Computed values

Within DFT-r2SCAN, rocksalt molybdenum mononitride [Fm-3m] (at the lattice parameters of TiN) is found to have an electronic density of states at the Fermi level N(EF) of 0.778 states/eV per atom and an average electron speed at the Fermi level of 6.506 10⁵ m/s.

CrNbCN [R3m] was studied in DFT (LDA) (remark: doubtful), where its DOS within ~0.2 eV of EF equals 0.524 states/eV per atom and its spin polarization near EF equals 26.89 %.

Within PET-OMAD-S (machine-learned potential), PbCdSSe [Pmm2] is found to have a K0 of 34 GPa.

Li4CuAsF3 [P6/mmm] was studied in DFT-PBEsol, where its calculated electronic band gap equals 0.00 eV.

ordered Zr0.5Hf0.5O2 [P4/mmm] (at the lattice parameters of ZrTiO4) was studied in DFT-PBE, where its calculated Eg (direct) equals 3.558 eV.

Sc2LaAlO6 [R3] (at a pressure of 3 GPa) was studied in DFT-PBE, where its relative volume change equals -1.867 %.

Within DFT-PBE, CoCu3Al8 [C2] is found to have a ΔEf of -0.22 eV/atom.

Nb8CN7 [C2/m] (-1% uniaxial strain along [100]) was studied in DFT-PBEsol, where its average volume per atom equals 10.4 Å³ per atom.